Computed values

Crystal & Symmetry & System & Method & Remark & E$_f$ [eV] \\
\hline
La2Pt2SbP & P3m1 & neutral Sb vacancy, 24-atom cell, from the pure elements & LDA & doubtful: it includes the strain energy of another functional's geometry & 2.8 \\
BeZnTe2 & P3m1 & neutral Te interstitial, 36-atom cell, from the pure elements & PET-MAD-S 1.6 (machine-learned potential) & doubtful & 2.6 \\
Pd$_6$Ag$_5$Sn & P2/m & V$_\text{Pd}^{×}$ (next to 6 Ag, 4 Pd and 2 Sn), 24-atom supercell, referenced to the pure elements & GGA-PBEsol & - & 1.1 \\
RbMnSe2 & I-4m2 & neutral Rb vacancy, 36-atom cell, from the pure elements & optPBE-vdW & doubtful: it includes the strain energy of another functional's geometry & 2.5 \\
Zr$_5$C$_4$N & Immm & V$_\text{Zr}^{×}$ (site 3 of 3), 30-atom supercell, referenced to the pure elements & LDA & doubtful: it includes the strain energy of another functional's geometry & 8.4 \\
Ba2CaAu & P4/mmm & neutral Ca vacancy, 32-atom cell, from the pure elements & r2SCAN+SOC & doubtful: it includes the strain energy of another functional's geometry & 0.9 \\
MgNiSi & P4/nmm & neutral Ni-on-Mg antisite, 48-atom cell, from the pure elements & r2SCAN+rVV10 & - & 1.0 \\
V$_3$Ag$_2$SbS$_6$ & P$\bar{6}$2m & Sb$_\text{Ag}^{×}$, 36-atom supercell, referenced to the pure elements & LDA & doubtful: it includes the strain energy of another functional's geometry & -0.8 \\
YCu$_6$O$_8$ & Fm$\bar{3}$m & V$_\text{Y}^{×}$, 60-atom supercell, referenced to the pure elements & r²SCAN & - & 12.3 \\
La$_2$MnIr$_3$P$_4$ & P$\bar{4}$m2 & V$_\text{P}^{×}$ (site 1 of 3), 30-atom supercell, referenced to the pure elements & GGA-PBEsol & doubtful: the cells may be in different spin or electronic states, so their differences needn't come from the stated change & 2.2 \\
MgCd$_4$HgS$_6$ & Cm & V$_\text{S}^{×}$ (site 6 of 6), 36-atom supercell, referenced to the pure elements & mBEEF & doubtful: it includes the strain energy of another functional's geometry & 2.9 \\
RhTe$_6$Cl$_3$ & R$\bar{3}$c & Te$_\text{i}^{×}$, 40-atom supercell, referenced to the pure elements & r2SCAN+D3(BJ) & - & 1.1 \\
NaLi$_2$CrO$_4$ & I$\bar{4}$2m & V$_\text{Cr}^{×}$, 32-atom supercell, referenced to the pure elements & r2SCAN+rVV10 & - & 11.9 \\
CdZn$_4$Se$_4$Te & Cm & V$_\text{Se}^{×}$ (site 1 of 4), 30-atom supercell, referenced to the pure elements & GGA-PBEsol & - & 2.9 \\
Ti$_3$Cr$_3$CN$_5$ & P3m1 & V$_\text{Cr}^{×}$ (site 3 of 3), 48-atom supercell, referenced to the pure elements & PET-OMat-S (machine-learned potential) & not the ground state & 1.2 \\
V12MnAl3 & Pmmm & neutral Al vacancy (site 2 of 2), 32-atom cell, from the pure elements & MS-PBEl & doubtful: it includes the strain energy of another functional's geometry & 3.8 \\